Relaxed structures from a DFT study of interstitial Pd in GaAlAs2 (P-4m2)

They can include metastable forms and reference structures, such as a clean host or a free molecule. Learned potentials proposed many of the starting structures, and made any amorphous part.

A periodic cell (Al12As24Ga12Pd, charge +2), relaxed in r2SCAN with forces of up to 0.16 eV/Å left:
49
Lattice="-4.0142 -8.0284 -5.6691 4.0142 -8.0284 5.6691 -8.0284 4.0142 5.6691" pbc="T T T"
Pd -4.118 -8.049 -3.162
Al -2.046 -10.05 -2.867
Al -6 -6.023 -2.85
As -2.044 -4.051 -1.464
As -2.05 -12.056 -1.446
As -2.028 -8.048 -1.368
As -6.015 -4.046 -1.384
As -6.009 -8.047 -1.328
Ga -4.005 -12.066 0.024
Ga -8.023 -4.036 0.008
Ga -3.999 -4.03 0.004
Ga -4.003 -8.054 0.098
As -0.011 -13.862 1.36
As -0.005 -10.064 1.432
As -8.037 -6.029 1.445
As -0.004 -6.034 1.436
As -0.001 -2.234 1.36
As -8.036 -2.034 1.43
As -3.991 -2.024 1.424
As -4.007 -10.09 1.473
As -3.995 -6.008 1.452
Al -6.027 -10.072 2.837
Al -6.01 -6.026 2.817
Al -6.006 -2.055 2.795
Al -10.07 -2.043 2.783
Al -1.981 -2.041 2.817
Al -2 -10.074 2.855
Al -2.001 -6.021 2.855
As 1.99 -8.059 4.237
As -5.967 -8.042 4.207
As -6.01 -4.033 4.246
As -5.985 -0.035 4.185
As -6.027 -12.075 4.279
As -1.992 -8.05 4.252
As -1.991 -4.02 4.281
Ga -8.016 -7.907 5.482
Ga -8.023 -0.157 5.483
Ga -3.993 -8.057 5.665
Ga 0.001 -8.049 5.669
Ga -7.991 -4.029 5.664
Ga -4.006 -4.039 5.659
Ga -4.067 -0.013 5.699
As 0.013 -6.053 7.107
As -4.002 -6.047 7.08
As -4.006 -2.041 7.094
Al -6 -6.053 8.468
Al -2.006 -6.029 8.482
Al -6.009 -2.02 8.483
Ga -4.037 -4.028 11.277

A periodic cell (Al12As24Ga12Pd, charge +2, atomic moments summing to 1.2 μB), relaxed in r2SCAN with forces of up to 0.15 eV/Å left:
49
Lattice="-4.0142 -8.0284 -5.6691 4.0142 -8.0284 5.6691 -8.0284 4.0142 5.6691" pbc="T T T"
Pd -4.54 -8.053 -3.235
Al -6.038 -6.022 -2.834
As -2.048 -4.027 -1.461
As -2.032 -12.071 -1.448
As -2.026 -8.05 -1.428
As -5.992 -4.044 -1.4
As -6.038 -8.049 -1.253
Ga -4 -12.046 0.019
Ga -8.006 -4.037 0.005
Ga -4 -4.048 0.017
Ga -3.981 -8.053 0.085
As 0.09 -2.167 1.344
As 0.079 -13.936 1.353
As -0.003 -10.043 1.425
As 0.009 -6.063 1.424
As -7.986 -6.034 1.43
As -7.997 -2.03 1.416
As -3.993 -2.025 1.414
As -3.985 -10.076 1.468
As -3.967 -6.026 1.456
Al -6.012 -10.048 2.838
Al -10.006 -6.048 2.821
Al -5.98 -6.041 2.836
Al -5.995 -2.058 2.813
Al -10.003 -2.026 2.813
Al -2.015 -2.05 2.827
Al -1.983 -10.057 2.861
Al -1.973 -6.036 2.857
As 1.99 -8.052 4.219
As -5.983 -8.049 4.243
As -6.011 -4.039 4.242
As -6.034 -0.023 4.194
As -5.989 -12.061 4.253
As -1.985 -8.046 4.26
As -1.973 -4.024 4.263
Ga -8.04 -7.919 5.549
Ga -8.068 -0.158 5.546
Ga -8.018 -4.038 5.645
Ga -4.006 -4.042 5.648
Ga -3.987 -8.048 5.673
Ga 0.013 -8.047 5.675
Ga -4.143 -0.025 5.719
As -3.999 -6.038 7.075
As 0.011 -6.039 7.089
As -3.991 -2.051 7.085
Al -6.004 -6.036 8.465
Al -2.006 -6.023 8.483
Al -6.003 -2.029 8.478
Ga -4.022 -4.036 11.241

A periodic cell (Al12As24Ga12Pd, charge +4), relaxed in r2SCAN with forces of up to 0.11 eV/Å left:
49
Lattice="-4.0142 -8.0284 -5.6691 4.0142 -8.0284 5.6691 -8.0284 4.0142 5.6691" pbc="T T T"
Pd -4.591 -8.037 -3.262
Al -6.085 -5.991 -2.842
As -2.025 -12.064 -1.421
As -2.005 -8.04 -1.396
As -5.995 -4.034 -1.379
As -2.049 -3.997 -1.434
As -5.983 -8.032 -1.231
Ga -4.005 -12.009 0.018
Ga -8.011 -4.016 0.024
Ga -4.004 -4.046 0.027
Ga -3.944 -8.038 0.116
As 0.099 -13.934 1.396
As -7.956 -6.023 1.432
As 0.017 -6.04 1.446
As 0.133 -2.12 1.372
As -7.993 -2.006 1.431
As -4.015 -1.996 1.407
As -3.991 -10.066 1.495
As -0.008 -10.016 1.457
As -3.968 -6.009 1.483
Al -6.025 -10.021 2.848
Al -9.961 -6.038 2.849
Al -9.975 -2.012 2.848
Al -6.002 -2.041 2.826
Al -2.06 -2.039 2.82
Al -1.991 -10.035 2.874
Al -5.977 -6.035 2.863
Al -1.969 -6.021 2.861
As 1.976 -8.025 4.222
As -6.037 0.012 4.209
As -5.988 -12.04 4.279
As -5.99 -8.045 4.283
As -1.996 -8.024 4.277
As -6.008 -4.021 4.255
As -1.969 -3.997 4.27
Ga -8.05 -7.892 5.576
Ga -4.008 -4.024 5.646
Ga -8.075 -0.131 5.567
Ga -3.988 -8.025 5.687
Ga -0.002 -8.021 5.67
Ga -7.999 -4.016 5.654
Ga -4.141 -0.005 5.706
As -4.005 -6.011 7.08
As -0.016 -6.013 7.082
As -3.975 -2.03 7.077
Al -6.002 -6.018 8.469
Al -2.026 -5.996 8.485
Al -5.988 -2 8.471
Ga -4.044 -4.011 11.208

A periodic cell (Al12As24Ga12Pd, charge +4, atomic moments summing to 1.3 μB), relaxed in r2SCAN:
49
Lattice="-4.0142 -8.0284 -5.6691 4.0142 -8.0284 5.6691 -8.0284 4.0142 5.6691" pbc="T T T"
Al -6.005 -6.08 -2.845
Al -2.005 -10.152 -2.703
Al -1.961 -5.899 -2.72
As -5.929 -4.022 -1.486
As -6.05 -8.017 -1.371
As -2.003 -8.013 -1.379
As -2.002 -12.137 -1.34
As -1.985 -3.924 -1.342
Ga -7.927 -4.027 -0.165
Ga -4.047 -8.03 0.006
Ga -4.002 -4.002 0.023
As 0.067 -14.074 1.447
As 0.003 -10.051 1.414
As -4.01 -10.041 1.417
As -8.076 -6.004 1.424
As -4.026 -6.014 1.427
As -0.025 -6.017 1.432
As -8.039 -2.024 1.398
As -4.02 -2.001 1.436
Pd -10.023 -4.017 1.46
As 0.015 -1.975 1.469
Al -6.016 -10.005 2.79
Al -2.004 -10.018 2.794
Al -6.03 -5.982 2.822
Al -2.026 -6.023 2.833
Al -6.019 -2.046 2.842
Al -2.031 -1.976 2.876
As -6.041 -12.046 4.183
As -6.031 -8.01 4.206
As -2.022 -8.041 4.25
As 1.923 -8.032 4.221
As -6.042 -0.023 4.232
As -5.997 -4.019 4.271
As -1.99 -4.014 4.253
Ga -7.97 -8.036 5.642
Ga -4.045 -8.006 5.608
Ga -4.07 -0.026 5.641
Ga -0.044 -8.035 5.669
Ga -7.974 -4.014 5.664
Ga -3.982 -4.017 5.651
Ga -0.016 -4.034 5.678
Ga -7.981 0.008 5.675
As -4.008 -6.026 7.089
As 0.016 -6.038 7.106
As -4.026 -2.015 7.097
Al -1.998 -6.067 8.472
Al -6.014 -6.017 8.463
Al -6.031 -2.014 8.469
Ga -4.105 -4.026 11.2

A periodic cell (Al12As24Ga12Pd), relaxed in r2SCAN:
49
Lattice="-4.0142 -8.0284 -5.6691 4.0142 -8.0284 5.6691 -8.0284 4.0142 5.6691" pbc="T T T"
Al -2.054 -6.079 -2.861
Al -2.067 -9.973 -2.829
Pd -4.004 -8.026 -2.803
Al -5.982 -6.061 -2.834
As -2.047 -4.055 -1.468
As -2.036 -12.008 -1.449
As -6.009 -4.033 -1.438
As -6.144 -8.028 -1.329
As -1.889 -8.018 -1.316
Ga -4.007 -12.058 0.015
Ga -4.015 -8.027 -0.001
Ga -8.014 -4.021 -0.017
Ga -4.018 -3.997 0
As -0.014 -13.964 1.298
As -0.01 -2.093 1.306
As -4.008 -10.041 1.414
As -4.011 -6.008 1.409
As -8.044 -2.026 1.42
As -3.994 -2.004 1.429
As 0.016 -10.047 1.458
As -8.06 -5.99 1.455
As 0.009 -6.012 1.467
Al -6.006 -10.039 2.834
Al -2.016 -10.043 2.842
Al -6.014 -6.014 2.816
Al -2.024 -6.016 2.848
Al -6.018 -2.018 2.812
Al -1.969 -1.965 2.835
Al 2.017 -6.018 2.868
As -6.01 -12.045 4.236
As -5.997 -8.018 4.221
As -2.014 -8.033 4.244
As 1.985 -8.043 4.237
As -5.986 -4.014 4.235
As -1.977 -3.993 4.232
As -6.035 -0.01 4.215
Ga -8.03 -7.92 5.574
Ga -8.061 -0.112 5.577
Ga -4.012 -8.041 5.679
Ga -0.011 -8.037 5.672
Ga -3.978 -4.017 5.653
Ga -7.895 -4.011 5.767
Ga -4.141 0.007 5.772
As -3.997 -6.023 7.081
As 0.025 -6.039 7.097
As -4.019 -2.034 7.115
Al -5.991 -6.037 8.508
Al -1.99 -6.014 8.493
Ga -4.021 -4.015 11.307

A periodic cell (Al12As24Ga12Pd, charge +1, atomic moments summing to 0.6 μB), relaxed in r2SCAN with forces of up to 0.17 eV/Å left:
49
Lattice="-4.0142 -8.0284 -5.6691 4.0142 -8.0284 5.6691 -8.0284 4.0142 5.6691" pbc="T T T"
Pd -4.132 -8.05 -3.142
Al -2.058 -10.042 -2.868
Al -2.052 -6.063 -2.885
Al -5.983 -6.037 -2.841
As -2.049 -12.049 -1.456
As -2.047 -4.057 -1.473
As -2.009 -8.048 -1.381
As -6.009 -4.046 -1.398
As -6.038 -8.048 -1.329
Ga -4.003 -12.07 0.027
Ga -8.02 -4.035 0.002
Ga -4 -4.024 0.008
Ga -4.006 -8.051 0.075
As -0.007 -13.876 1.331
As 0 -2.224 1.331
As -0.004 -10.058 1.426
As -8.041 -6.025 1.44
As -3.993 -6.013 1.441
As -0.001 -6.044 1.435
As -8.036 -2.035 1.425
As -3.983 -2.024 1.429
As -4.004 -10.08 1.459
Al -6.021 -10.069 2.841
Al -6.008 -6.024 2.816
Al -6.004 -2.05 2.799
Al -1.965 -2.029 2.826
Al -2 -10.07 2.858
Al -2.002 -6.025 2.859
As 1.992 -8.058 4.233
As -5.972 -8.037 4.205
As -6.007 -4.032 4.24
As -5.998 -0.034 4.188
As -6.023 -12.069 4.267
As -1.992 -8.05 4.253
As -1.987 -4.019 4.27
Ga -8.022 -7.909 5.501
Ga -8.036 -0.167 5.503
Ga -3.998 -8.056 5.672
Ga 0.006 -8.051 5.678
Ga -7.986 -4.032 5.679
Ga -4.001 -4.041 5.661
Ga -4.084 -0.015 5.712
As 0.023 -6.052 7.109
As -4.001 -6.046 7.082
As -4.007 -2.043 7.096
Al -6.006 -6.049 8.477
Al -1.999 -6.027 8.49
Al -6.011 -2.026 8.495
Ga -4.032 -4.036 11.3

A periodic cell (Al12As24Ga12Pd, charge +3, atomic moments summing to 0.6 μB), relaxed in r2SCAN with forces of up to 0.17 eV/Å left:
49
Lattice="-4.0142 -8.0284 -5.6691 4.0142 -8.0284 5.6691 -8.0284 4.0142 5.6691" pbc="T T T"
Pd -4.592 -8.052 -3.257
Al -6.049 -5.989 -2.87
As -2.043 -4.018 -1.451
As -2.032 -12.08 -1.435
As -2.02 -8.053 -1.418
As -6.003 -4.05 -1.38
As -6 -8.054 -1.248
Ga -4.002 -12.039 0.015
Ga -3.998 -4.056 0.01
Ga -8.018 -4.035 0.013
Ga -3.957 -8.056 0.1
As 0.082 -13.928 1.385
As -0.005 -10.05 1.433
As 0.011 -6.052 1.429
As -7.981 -6.038 1.429
As 0.093 -2.175 1.378
As -7.998 -2.025 1.42
As -4.007 -2.026 1.402
As -3.989 -10.084 1.482
As -3.966 -6.022 1.465
Al -6.019 -10.05 2.837
Al -9.987 -6.058 2.833
Al -5.981 -6.042 2.836
Al -5.997 -2.063 2.808
Al -2.025 -2.086 2.791
Al -9.989 -2.023 2.827
Al -1.985 -10.063 2.861
Al -1.971 -6.031 2.855
As -5.976 -8.052 4.244
As 1.988 -8.049 4.216
As -6.014 -4.04 4.248
As -6.02 -0.022 4.186
As -6.002 -12.063 4.271
As -1.984 -8.047 4.262
As -1.982 -4.021 4.281
Ga -8.032 -7.923 5.535
Ga -8.052 -0.149 5.528
Ga -8.018 -4.037 5.641
Ga -4.017 -4.042 5.65
Ga -3.983 -8.047 5.667
Ga 0.012 -8.044 5.664
Ga -4.122 -0.022 5.694
As -4.002 -6.039 7.075
As -0.006 -6.037 7.082
As -3.986 -2.047 7.079
Al -6.002 -6.038 8.458
Al -2.015 -6.019 8.477
Al -5.996 -2.02 8.467
Ga -4.038 -4.032 11.231

A periodic cell (Al12As24Ga12Pd, charge +2, atomic moments summing to 1.2 μB), relaxed in r2SCAN:
49
Lattice="-4.0142 -8.0284 -5.6691 4.0142 -8.0284 5.6691 -8.0284 4.0142 5.6691" pbc="T T T"
Al -2.025 -10.039 -2.845
Al -6.018 -6.019 -2.784
Al -2.028 -6.018 -2.834
As -2.065 -12.033 -1.418
As -6.025 -8.023 -1.376
As -2.052 -8.033 -1.436
As -6.021 -4.017 -1.361
As -2.052 -4.027 -1.409
Ga -0.062 -12.162 -0.076
Ga -4.024 -12.054 0.05
Ga -8.027 -8.024 0.037
Ga -4.021 -8.023 0.035
Ga -8.058 -4.013 0.02
Ga -0.017 -0.009 0.009
Ga -4.024 -3.993 0.052
As -0.025 -14.07 1.446
As 0.077 -10.168 1.39
As -4.037 -10.033 1.445
As -8.049 -6.013 1.437
As -4.049 -6.013 1.445
As 0.066 -5.897 1.397
As -8.04 -2.021 1.453
As -4.012 -2.017 1.492
As -0.032 -2 1.452
Pd -0.73 -8.039 2.346
Al -6.057 -6.014 2.841
Al -6.032 -10.06 2.851
Al -2.078 -10.087 2.875
Al 2.025 -10.047 2.867
Al -2.079 -5.968 2.869
Al -6.038 -1.985 2.861
Al -2.011 -1.999 2.887
As -6.056 -8.03 4.239
As -6.041 -12.044 4.273
As 1.978 -8.029 4.274
As -6.008 -4.011 4.261
As -2.007 -4.008 4.306
As -6.012 0.005 4.276
As -2.036 -8.019 4.449
Ga -8.051 -4.014 5.557
Ga -8.065 0.112 5.593
Ga -4.153 -8.028 5.747
Ga -4.026 -4.01 5.705
Ga 0.024 -8.022 5.78
As -4.003 -6.008 7.124
As -4.011 -2.006 7.116
As 0.012 -6.001 7.158
Al -2.001 -6.018 8.538
Al -6.001 -2.003 8.527

A periodic cell (Al12As24Ga12Pd, charge +2, atomic moments summing to 1.4 μB), relaxed in r2SCAN with forces of up to 0.14 eV/Å left:
49
Lattice="-4.0142 -8.0284 -5.6691 4.0142 -8.0284 5.6691 -8.0284 4.0142 5.6691" pbc="T T T"
Al -6.028 -6.056 -2.849
As -2.014 -12.105 -1.417
As -6.115 -8.064 -1.45
As -2.027 -8.08 -1.435
As -6.026 -4.114 -1.36
As -2.013 -4.045 -1.43
Ga -4.143 -8.077 -0.088
Ga -0.028 -12.124 0.004
Ga -8.039 -4.059 0.041
Ga -3.985 -4.056 -0.008
Ga -0.017 -4.039 -0.02
As 0.002 -14.105 1.447
As -0.002 -10.099 1.437
Pd -2.027 -8.076 1.403
As -8.026 -6.065 1.44
As -3.989 -6.056 1.45
As 0.012 -6.06 1.415
As -4.017 -2.053 1.413
As 0.009 -2.052 1.44
As -8.028 -2.05 1.435
As -4.02 -10.07 1.459
Al -10.027 -6.107 2.843
Al -6.024 -6.105 2.844
Al -10.027 -2.027 2.842
Al -6.018 -2.026 2.822
Al -2.008 -2.043 2.816
Al -1.995 -10.169 2.934
Al -6.046 -10.063 2.888
Al 2.022 -6.091 2.864
Al -1.979 -5.964 2.923
As -5.941 -4.057 4.197
As -6.004 -12.087 4.262
As -6.04 -8.064 4.285
As -2.008 -8.052 4.271
As 2.04 -8.075 4.27
As -1.99 -3.985 4.301
As -6.033 -0.045 4.256
Ga -7.905 -4.078 5.585
Ga -4.044 -8.075 5.695
Ga 0.048 -8.072 5.672
Ga -3.998 -4.052 5.709
Ga 0.031 -4.06 5.681
Ga -4.062 -0.045 5.702
Ga -7.996 3.965 5.684
As -4.009 -6.06 7.097
As -0.018 -6.062 7.099
As -4.015 -2.048 7.104
Al -2.015 -6.063 8.521
Al -6.002 -6.044 8.518

A periodic cell (Al12As24Ga12Pd, charge +1, atomic moments summing to 0.7 μB), relaxed in r2SCAN with forces of up to 0.14 eV/Å left:
49
Lattice="-4.0142 -8.0284 -5.6691 4.0142 -8.0284 5.6691 -8.0284 4.0142 5.6691" pbc="T T T"
Al -6.032 -6.051 -2.9
Al -2.019 -10.009 -2.811
As -6.049 -8.03 -1.465
As -6.033 -4.017 -1.546
As -1.937 -4.021 -1.475
As -2.002 -12.034 -1.43
As -2.022 -8.018 -1.393
Ga -3.962 -4.024 -0.151
Ga -8.08 -4.02 -0.12
Ga -0.017 -12.051 0.016
Ga -7.992 -8.016 0.014
Ga -4.064 -8.032 -0.032
Ga -0.019 -8.019 0.032
Ga 0.013 -4.012 0.033
As 0.012 -14.067 1.41
As -4.045 -10.032 1.392
As -0.002 -10.039 1.412
As -4.061 -6.015 1.409
As -0.023 -6.013 1.441
Pd -6.02 -4.011 1.395
As -7.991 -2.016 1.426
As -4.043 -2.017 1.391
As -0.008 -1.999 1.428
As -8.012 -5.999 1.454
Al -6.025 -10.027 2.825
Al -2.027 -10.017 2.769
Al -2.041 -5.986 2.825
Al 1.99 -6.013 2.841
Al -10.025 -2.048 2.82
Al -2.028 -2.031 2.825
Al -6.023 -6.075 2.947
Al -6.005 -1.961 2.933
As -6.076 -12.053 4.204
As -2.034 -8.026 4.187
As 1.992 -8.035 4.233
As -6.019 -8.082 4.302
As -6.02 -4.016 4.319
As -2.029 -4.009 4.252
As -6.003 0.046 4.298
Ga -0.041 -8.03 5.61
Ga -0.005 -4.008 5.64
Ga -3.979 -8.026 5.662
Ga 3.986 -8.036 5.665
Ga -3.999 -4.006 5.71
As -0.011 -6.034 7.043
As -4.002 -6.035 7.098
As -4.024 -1.989 7.113
Al -6.022 -6.01 8.479
Al -1.99 -6.038 8.48

A periodic cell (Al12As24Ga12Pd, charge +1, atomic moments summing to 0.6 μB), relaxed in r2SCAN with forces of up to 0.10 eV/Å left:
49
Lattice="-4.0142 -8.0284 -5.6691 4.0142 -8.0284 5.6691 -8.0284 4.0142 5.6691" pbc="T T T"
Al -6.003 -5.998 -2.78
Al -2.024 -6.003 -2.846
As -1.954 -11.913 -1.455
As -6.018 -8.017 -1.396
As -2.034 -8.01 -1.43
As -5.999 -3.984 -1.394
As -2.02 -3.998 -1.427
Ga -4.08 -11.909 -0.006
Ga -8.033 -8.003 0.001
Ga -4.016 -8.006 0.014
Ga -0.022 -8.014 -0.03
Ga -12.014 -4.012 0.013
Ga -8.013 -3.999 -0.002
Ga -3.999 -4.008 0.016
Ga -0.015 -3.999 -0.013
As -0.022 -14.025 1.415
As -0.035 -10.007 1.405
As -8.02 -6 1.412
As -4.003 -6.008 1.442
As -0.017 -6.011 1.39
As -8.043 -1.996 1.42
As -0.029 -2.004 1.416
As -4.026 -9.995 1.471
As -4.023 -2.017 1.468
Al -2.006 -10.036 2.844
Al -6.021 -6.002 2.834
Al -1.987 -6.004 2.846
Al -10.053 -5.944 2.754
Al -6.053 -1.989 2.844
Al -6.045 -10.017 2.856
Al -2.006 -1.974 2.854
As 2.087 -8.126 4.207
As -6.02 -8.005 4.243
As -2.038 -8.029 4.235
As -6.044 -3.998 4.241
As -2.046 -3.985 4.243
As -6.011 -12.018 4.262
As -6.034 0.008 4.26
Pd 1.144 -6.018 5.141
Ga -0.051 -8.147 5.644
Ga -8.008 -7.994 5.663
Ga -4.025 -8.036 5.657
Ga -4.048 -3.987 5.662
As -4.045 -6.014 7.054
As -4.012 -1.987 7.088
As -0.059 -6.001 7.28
Al -6.058 -6.066 8.422
Al -6.029 -1.985 8.431
Al -2.127 -6.004 8.551

A periodic cell (Al12As24Ga12Pd), relaxed in r2SCAN:
49
Lattice="-4.0142 -8.0284 -5.6691 4.0142 -8.0284 5.6691 -8.0284 4.0142 5.6691" pbc="T T T"
Al -6.026 -6.102 -2.836
As -2.001 -12.074 -1.434
As -1.963 -8.063 -1.425
As -6.052 -4.076 -1.448
As -2.03 -4.06 -1.449
As -5.836 -8.021 -1.31
Ga -4.043 -4.166 -0.069
Ga -8.039 -4.034 0
Ga -3.855 -8.081 0.124
Ga -0.129 -4.047 0.1
As -4.019 -2.124 1.301
As -0.005 -14.088 1.405
As 0.009 -10.072 1.417
As -0.008 -6.077 1.445
As -8.036 -6.041 1.411
As -8.023 -2.035 1.416
As -0.025 -2.017 1.448
As -3.992 -10.103 1.459
As -3.996 -6.059 1.471
Al -6.027 -10.062 2.835
Al -1.983 -10.083 2.848
Al -10.037 -6.053 2.83
Al -6.037 -6.044 2.837
Al -10.035 -2.052 2.817
Al -6.004 -2 2.826
Al -1.996 -6.042 2.872
Al -2.033 -1.985 2.86
Pd -3.961 -0.237 3.07
As -6.022 -12.075 4.232
As -6.028 -8.054 4.236
As -2.03 -8.067 4.233
As 2.02 -8.061 4.221
As -5.999 -4.024 4.226
As -2.01 -4.021 4.242
As -6.188 -0.005 4.304
Ga -0.004 -8.092 5.618
Ga 0.002 -4.022 5.639
Ga -8.026 -8.064 5.668
Ga -4.028 -8.063 5.665
Ga -7.989 -4.051 5.659
Ga -4.008 -4.038 5.666
Ga -4.013 -0.019 5.666
Ga -8.025 3.975 5.655
As -0.012 -6.059 7.041
As -4.015 -6.052 7.069
As -4.008 -2.028 7.078
Al -6.011 -6.053 8.491
Al -2.021 -6.068 8.503
Al -6.006 -2.035 8.496

A periodic cell (Al12As24Ga12Pd), relaxed in r2SCAN:
49
Lattice="-4.0142 -8.0284 -5.6691 4.0142 -8.0284 5.6691 -8.0284 4.0142 5.6691" pbc="T T T"
Al -6.023 -5.966 -2.829
Al -1.985 -5.954 -2.801
As -2.034 -12.031 -1.454
As -6.029 -7.978 -1.429
As -2.022 -7.983 -1.439
As -5.985 -3.947 -1.439
As -2.009 -3.926 -1.439
Ga -4.015 -11.982 0.003
Ga -8.024 -7.986 0.01
Ga -4.023 -7.983 -0.009
Ga -7.98 -3.957 -0.012
Ga -3.995 -3.974 0.004
Ga -11.873 -3.976 0.123
As -0.012 -10.064 1.308
As -0.019 -5.917 1.338
As -4.004 -9.98 1.414
As -8.015 -5.967 1.412
As -4.011 -5.982 1.413
As -8.024 -1.971 1.441
As -4.003 -1.958 1.407
As 0.029 -13.992 1.463
As 0.028 -1.982 1.465
Al -6.012 -9.994 2.82
Al -1.981 -9.955 2.825
Al 1.978 -9.919 2.848
Al -10.002 -5.989 2.85
Al -6.012 -5.969 2.826
Al -2.001 -5.986 2.828
Al 1.988 -6.029 2.828
Al -6 -1.954 2.828
Al -2.011 -1.958 2.837
Pd 0.126 -8.049 2.936
As -5.971 -11.993 4.242
As -6.026 -7.989 4.226
As -6.01 -3.963 4.227
As -1.997 -3.969 4.236
As -6 0.058 4.229
As -2.11 -7.967 4.305
As 2.184 -7.954 4.382
Ga -8.048 -8.082 5.593
Ga -8.031 -3.97 5.629
Ga -8.019 0.122 5.61
Ga 0.024 -7.969 5.67
Ga -4.005 -3.962 5.653
Ga -4.104 -7.969 5.752
As 0.006 -5.958 7.087
As -4.032 -5.941 7.111
As -4.014 -1.969 7.086
Al -2 -5.968 8.492

A periodic cell (Al12As24Ga12Pd, charge +2, atomic moments summing to 1.4 μB), relaxed in r2SCAN:
49
Lattice="-4.0142 -8.0284 -5.6691 4.0142 -8.0284 5.6691 -8.0284 4.0142 5.6691" pbc="T T T"
Al -6.019 -6.062 -2.85
Al -2.038 -10.021 -2.803
Al -2.017 -6.058 -2.846
As -6.044 -4.022 -1.458
As -1.932 -4.013 -1.49
As -2 -12.045 -1.431
As -6.04 -8.046 -1.439
As -2.04 -8.02 -1.407
Ga -8.149 -4.011 -0.103
Ga -3.9 -4.037 -0.11
Ga -3.99 -12.046 -0.008
Ga -0.024 -12.047 0.017
Ga -4.056 -8.066 -0.018
Ga -8.006 -8.026 -0.007
Ga -0.041 -8.037 -0.003
Ga 0.011 -4.008 0.021
As -0.004 -14.051 1.418
As -4.023 -10.046 1.424
As -0.006 -10.036 1.41
As -8.041 -6.008 1.439
As -4.027 -6.043 1.423
As -0.004 -6.021 1.404
Pd -6.018 -4.023 1.419
As -8.013 -1.995 1.425
As -4.01 -2.006 1.397
As -0.008 -2.002 1.415
Al -6.037 -10.031 2.803
Al -2.005 -10.015 2.815
Al -1.996 -6.006 2.828
Al 1.991 -6.019 2.827
Al -2 -2.035 2.845
Al -6.022 -6.12 2.917
Al -6.005 -1.899 2.903
As -6.115 -12.035 4.204
As -2.021 -8.021 4.216
As 1.986 -8.028 4.231
As -6.028 -3.989 4.248
As -1.984 -4.021 4.249
As -6.034 -8.088 4.295
As -6.013 0.075 4.282
Ga -3.99 -8.016 5.644
Ga -0.025 -8.01 5.625
Ga 3.959 -8.027 5.675
Ga -3.976 -4.016 5.653
As -4.023 -6.02 7.068
As 0.001 -6.023 7.086
As -4.038 -2.002 7.077
Al -6.026 -5.997 8.471
Al -2.012 -6.011 8.468

A periodic cell (Al12As24Ga12Pd), relaxed in r2SCAN with forces of up to 0.12 eV/Å left:
49
Lattice="-4.0142 -8.0284 -5.6691 4.0142 -8.0284 5.6691 -8.0284 4.0142 5.6691" pbc="T T T"
Al -6.044 -6.034 -2.859
Al -2.015 -10.034 -2.832
Al -2.029 -6.027 -2.843
As -6.029 -4.016 -1.48
As -1.966 -4.008 -1.453
As -2.018 -12.04 -1.429
As -6.023 -8.028 -1.44
As -2.005 -8.028 -1.435
Ga -3.956 -4.016 -0.058
Ga -0.021 -12.047 0.007
Ga -4.015 -8.044 -0.021
Ga -0.003 -8.023 -0.003
Ga -8.093 -4.016 -0.049
Ga 0.007 -4.011 0.022
As -0.02 -14.06 1.413
As -4.024 -10.043 1.401
As -0.011 -10.032 1.412
As -3.991 -6.055 1.409
As -8.046 -6.048 1.423
As 0.002 -6.021 1.426
Pd -6.025 -4.014 1.413
As -8.062 -1.978 1.413
As -4.008 -1.981 1.417
As -0.007 -1.998 1.422
Al -6.02 -10.03 2.819
Al -2.02 -10.03 2.81
Al -2.003 -6.023 2.836
Al -2.011 -2.007 2.835
Al -6.014 -6.073 2.866
Al -6.037 -1.96 2.867
As -6.064 -12.047 4.207
As -2.022 -8.034 4.228
As 1.996 -8.023 4.229
As -2.019 -4.014 4.234
As -6.038 -8.057 4.264
As -6.015 -4.016 4.262
As -6.023 0.026 4.266
Ga -0.015 -8.028 5.645
Ga -4.019 -8.013 5.661
Ga 3.994 -8.031 5.661
Ga -4.004 -4.008 5.681
Ga -0.015 -4.017 5.654
Ga -4.003 -0.006 5.663
As -4.016 -6.018 7.088
As -0.017 -6.027 7.065
As -4.011 -2.001 7.091
Al -6.028 -6.007 8.486
Al -2.01 -6.031 8.486
Al -6.017 -1.999 8.499

A periodic cell (Al12As24Ga12Pd, charge +3, atomic moments summing to 0.7 μB), relaxed in r2SCAN:
49
Lattice="-4.0142 -8.0284 -5.6691 4.0142 -8.0284 5.6691 -8.0284 4.0142 5.6691" pbc="T T T"
Al -6.021 -6.074 -2.88
Al -2.039 -10.005 -2.797
As -6.047 -4.022 -1.505
As -1.922 -4.019 -1.493
As -1.987 -12.04 -1.426
As -6.054 -8.044 -1.45
As -2.046 -8.011 -1.385
Ga -3.921 -4.044 -0.166
Ga -8.122 -4.016 -0.139
Ga -3.983 -12.042 -0.024
Ga -0.015 -12.049 0.02
Ga -4.077 -8.06 -0.032
Ga -7.996 -8.022 -0.004
Ga -0.049 -8.033 0.013
Ga 0.015 -4.004 0.025
As 0.004 -14.055 1.416
As -4.038 -10.039 1.417
As -0.003 -10.037 1.41
As -4.063 -6.021 1.426
As -0.015 -6.013 1.413
Pd -6.016 -4.019 1.428
As -7.978 -2.011 1.439
As -4.034 -2.03 1.389
As -0.011 -1.998 1.421
As -8.014 -5.986 1.465
Al -6.036 -10.033 2.808
Al -2.012 -10.012 2.782
Al -2.014 -5.986 2.817
Al 1.978 -6.016 2.831
Al -10.035 -2.06 2.813
Al -2.013 -2.045 2.838
Al -5.993 -1.9 2.938
Al -6.016 -6.117 2.962
As -6.108 -12.041 4.215
As -2.031 -8.02 4.191
As 1.985 -8.038 4.237
As -6.022 -8.103 4.319
As -6.03 -3.985 4.291
As -1.989 -4.018 4.259
As -6.004 0.088 4.304
Ga -3.969 -8.021 5.641
Ga -0.042 -8.018 5.598
Ga 3.959 -8.029 5.673
Ga -3.973 -4.014 5.664
As -4.015 -6.027 7.078
As 0 -6.03 7.071
As -4.044 -1.997 7.097
Al -6.025 -6.003 8.462
Al -2.001 -6.015 8.465
